AgTiS2 (space group R-3m) | r2SCAN | volume-normalized absorption cross section of a small nanosphere in water (400–700 nm): 16 μm²/μm³ | volume-normalized absorption cross section of a small nanosphere in water (700–1350 nm): 11 μm²/μm³
W$_{2}$Ir$_{5}$Pd (space group Amm2, #38) | r2SCAN | volume-normalized absorption cross section of a small nanosphere in water (400–700 nm): 6.5 μm²/μm³ | volume-normalized absorption cross section of a small nanosphere in water (700–1350 nm): 3.4 μm²/μm³
Al7Au3Ce (space group R-3c) | r2SCAN | volume-normalized absorption cross section of a small nanosphere in water (400–700 nm): 11 μm²/μm³ | volume-normalized absorption cross section of a small nanosphere in water (700–1350 nm): 3.4 μm²/μm³
CaPt$_{4}$Sn$_{2}$ (space group P4$_{2}$/mnm, #136) | r2SCAN | volume-normalized absorption cross section of a small nanosphere in water (400–700 nm): 18 μm²/μm³ | volume-normalized absorption cross section of a small nanosphere in water (700–1350 nm): 5.2 μm²/μm³
Ca$_{2}$Ir$_{2}$Zn$_{3}$In (space group Cm, #8) | r2SCAN | volume-normalized absorption cross section of a small nanosphere in water (400–700 nm): 17 μm²/μm³ | volume-normalized absorption cross section of a small nanosphere in water (700–1350 nm): 5.4 μm²/μm³
Sn$_{3}$AsSCl (space group P2$_{1}$/m, #11) | r2SCAN+rVV10 | volume-normalized absorption cross section of a small nanosphere in water (400–700 nm): 11 μm²/μm³ | volume-normalized absorption cross section of a small nanosphere in water (700–1350 nm): 2.1 μm²/μm³
Y$_{8}$P$_{3}$Se$_{4}$S (space group R$\bar{3}$m, #166) | r2SCAN | volume-normalized absorption cross section of a small nanosphere in water (400–700 nm): 19 μm²/μm³ | volume-normalized absorption cross section of a small nanosphere in water (700–1350 nm): 19 μm²/μm³
Y3NiPd2In3 (space group P-62m) | r2SCAN | volume-normalized absorption cross section of a small nanosphere in water (400–700 nm): 17 μm²/μm³ | volume-normalized absorption cross section of a small nanosphere in water (700–1350 nm): 6.6 μm²/μm³